Computed values

Formula, Space group, Case, Theory, Remark, Result
Ag9Al5In intermetallic, R3, -, r2SCAN+rVV10, doubtful, density of states within about 0.4 eV of the Fermi level 0.253 states/eV per atom
ScRhCoSi2, C2, "+1% uniaxial strain along [100], other dimensions held", r2SCAN, -, "density of states within about 0.4 eV of the Fermi level 0.475 states/eV per atom; energy relative to the unstrained cell 1.408 meV/atom; uniaxial stress, positive in tension 3.136 GPa"
Ir3Sn7, Im-3m, -, r2SCAN, -, density of states within about 0.4 eV of the Fermi level 0.242 states/eV per atom
Sr3Sc2Cr2As2O5, I4/mmm, -, PBEsol, -, density of states within about 0.4 eV of the Fermi level 0.274 states/eV per atom; largest spin moment on one atom 2.474 μB
Cd5 Se5 Sn1 Te1, P2/m, P = 3 GPa, r2SCAN, -, density of states within about 0.4 eV of the Fermi level 0.111 states/eV per atom
ZrNbGaC, P3m1, P3m1 order with 33% unlike pairs, HSE06, -, density of states within about 0.4 eV of the Fermi level 0.267 states/eV per atom
CrMo2O8 (chromium molybdenum oxide), P-3m1, -, r2SCAN+rVV10, -, density of states within about 0.4 eV of the Fermi level 0.298 states/eV per atom; spin polarisation near the Fermi level 99.65 %; largest spin moment on one atom 2.022 μB
Nb4 S7 Te1, P3m1, strained +2.25% in shear between [11-20] and [0001], rev-vdW-DF2, -, density of states within about 0.4 eV of the Fermi level 0.537 states/eV per atom; energy relative to the unstrained cell 0.519 meV/atom; shear stress 0.365 GPa